First-principles data

| Compound | Case | Theory | Remark | Mean bond length of Y [Å] | Shortest bond of Y [Å] | Effective coordination number of Y | Largest displacement of Y from its ideal site [Å] | Mean bond length of Ba [Å] | Shortest bond of Ba [Å] |
|---|---|---|---|---|---|---|---|---|---|
| 8-formula-unit perovskite BaZrO3 cell containing 2 Y in place of Ba and 1 vacant Ba site | most stable arrangement identified, unstressed, Pmm2 (No. 25) | r2SCAN+rVV10 | not checked against measurements | 2.408 | 2.296 | 6.7 | 0.71 | 2.841 | 2.627 |